When NbCd3 (Pm-3m) is calculated with r²SCAN, the E_form is 0.12 eV/atom.